Computed values

Crystal, Case, Functional, Remark, "ΔΦ_Bn (top interface, vs. stoichiometric interface) [eV]"
a shorted capacitor of wurtzite Al0.67Sc0.33N (0001) between Pt(111) electrodes, "8 cation planes thick, ordered alloy with zigzag chains of the rarer cation, fcc Pt strained to fit the film, abrupt single-domain model, with 1/3 N removed for each outermost cation at its top interface, polarized toward the top interface", LDA on r2SCAN+rVV10 geometries, not checked against measurements; a band edge may be pinned at the Fermi level, -1.76
"MFM capacitor at V = 0 (film: Pca21 Hf₀.₅Zr₀.₅O₂ (001), both electrodes: W (110))", "8 cation planes thick, ordered alloy, bcc W strained to fit the film, abrupt single-domain model, polarization counted from cubic fluorite, with 1/6 O removed for each outermost cation at its top interface, polarized away from the top interface", r2SCAN+rVV10, not checked against measurements, -0.06
a shorted capacitor of polar (Pca21) Hf0.5Zr0.5O2 (001) between Mo(110) electrodes, "8 cation planes thick, ordered alloy, bcc Mo strained to fit the film, abrupt single-domain model, polarization counted from cubic fluorite, with 1/2 O removed and 1/2 N added for each outermost cation at its top interface, polarized toward the top interface", r2SCAN+rVV10, not checked against measurements, -0.07
wurtzite Al₀.₆₇Sc₀.₃₃N(0001) film sandwiched between two Al(111) electrodes under short-circuit boundary conditions, "8 cation planes thick, ordered alloy with zigzag chains of the rarer cation, fcc Al strained to fit the film, abrupt single-domain model, with 1/3 N added for each outermost cation at its top interface, polarized toward the top interface", PBEsol on r2SCAN+rVV10 geometries, not checked against measurements; an electrode reconstructed; an electrode reconstructed in the reference capacitor, -0.24